Calculated properties

Ga2Al3 [R-3m], Zn substituting for Al (next to 6 Al and 6 Ga), 1 in 21 | r²SCAN+SOC (remark: doubtful) | electronic density of states near the Fermi level (within about 0.4 eV) 0.330 states/eV per atom
Au11 Pt1 Sr1 [P1̄, No. 2], point defect V_Au⁰ (site 2 of 7), calculated in a cell of 26 atoms | r2SCAN meta-GGA | electronic density of states near the Fermi level (within about 0.4 eV) 0.312 states/eV per atom
Ir1 Nb3 [Pm3̄n, No. 223], point defect Li_Ir, 1 in every 8 substituted | HSE06 hybrid DFT | electronic density of states near the Fermi level (within about 0.4 eV) 0.539 states/eV per atom
Pt4In [C2/c], Cd substituting for In, 1 in 6 | BEEF-vdW | electronic density of states near the Fermi level (within about 0.4 eV) 0.710 states/eV per atom